{"compound": "rhodium", "space_group": "Fm-3m", "system": "in hydrostatic tension", "method": "DFT-r2SCAN", "remark": "run without spin, though a magnetic state lies lower at the highest stress; past the first instability in r2SCAN", "hydrostatic tensile stress (at 10% mean linear strain) [GPa]": 37.7, "hydrostatic tensile stress (at 12% mean linear strain) [GPa]": 38.7, "hydrostatic tensile stress (at 14% mean linear strain) [GPa]": 38.7, "hydrostatic tensile stress (at 16% mean linear strain) [GPa]": 37.9, "hydrostatic tensile stress (at 18% mean linear strain) [GPa]": 36.7}